PBE run on HfO6Sr2Zr [P4mm, #99] finished: cell volume per atom = 14.4 Å^3/atom